Computed values

reaction Mo(CH2CHCH2)Cp(CO)2* + H* → MoCp(CO)2* + CH3CHCH2* on Mo(111) / optB88-vdW//rev-vdW-DF2 (remark: this method puts whole depositions too far uphill) / Δ_rE for separately adsorbed species -1.26 eV
isomerization of the cyclic adsorbate cyclo[CCCHCHCHCH]* to ring-opened CCHCHCHCHC* on Ru(10-15) / rev-vdW-DF2 (remark: not checked against measurements) / Δ_rE for separately adsorbed species -0.65 eV
a-SiO2 slab with 4.1 surface OH per nm², reaction O-H* + WF6 → O-WF5* + HF, 1.45 nm² periodic slab model / HSE06-D3(BJ)//r²SCAN+rVV10 (remark: not checked against measurements; one patch of a glass that a learned potential made; the slab has a lower form) / final-state energy with products adsorbed, relative to reactants at infinite separation 0.02 eV / reaction energy including product desorption, relative to the separated reactants 0.04 eV / byproduct desorption energy, E_des 0.01 eV